First-principles data

When InAlS2 (space group I4/mcm) is calculated with r²SCAN, the magnetic moment is 0.00 μB/atom.
We ran HSE06 on Ge17Se3 (space group Pmma, orthorhombic) and found that its calculated smallest direct gap is 0.26 eV, its calculated density is 4.78 g/cc and its energy relative to competing phases is 23 meV per atom.
Experimentally, Cs2Cd3Te4 (Ibam) has a band gap of 2.45 eV (single crystal, direct, undoped). We ran HSE06 on Cs2Cd3Te4 (space group P42/mcm, tetragonal) and found that its calculated smallest direct gap is 2.08 eV.
When half-Heusler MnPtSn (space group F-43m) is calculated with r²SCAN, the calculated density is 10.25 g/cc, the energy relative to competing phases is -17 meV per atom, the cohesion energy is 4.61 eV per atom and the N(E_F) is 0.56 per eV per atom.